Computed values

KNaSe (Pnma), electrons by r²SCAN + SOC -> Seebeck coefficient at 300 K (doping 1e+18 per cm³) -324 μV/K, Seebeck coefficient at 300 K (doping 1e+19 per cm³) -144 μV/K, Seebeck coefficient at 300 K (doping 1e+20 per cm³) -39 μV/K
ordered Sn$_{0.25}$Ge$_{0.75}$Te (R3m, no. 160), hole transport by r²SCAN + SOC (remark: The undoped crystal's own electrons and holes change the coefficient by 10 μV/K or more up to 10¹⁸ per cm³ at 300 K, up to 10¹⁹ at 600 K and up to 10¹⁹ at 900 K, and the second set's often at heavier doping and lower temperature too. Those values hang on the gap, and on giving electrons and holes the same relaxation time. r2SCAN usually makes a gap too narrow. HSE06 gives these bands a gap of 0.17 eV) -> Seebeck coefficient at 600 K (doping 1e+18 per cm³) 65 μV/K, Seebeck coefficient at 600 K (doping 1e+19 per cm³) 189 μV/K, Seebeck coefficient at 600 K (doping 1e+20 per cm³) 172 μV/K